{"formula": "non-crystalline SiO₂ with 4.1 surface OH groups per square nanometer", "case": "(1-ethyl-1,4-cyclohexadiene)(ethylbenzene)ruthenium adsorbed on a full inhibitor layer of trimethoxy(propyl)silane (bound by Si(nPr)(OMe)3 + H* → SiC5H13O2* + CH4O; 2.8 per nm²), less one molecule per cell,, supercell area of 1.45 nm²", "xc": "HSE06-D3(BJ)//r2SCAN+rVV10", "remark": "not checked against measurements; one patch of a glass that a learned potential made; the slab has a lower form", "molecular adsorption energy (negative if bound) [eV]": -1.02}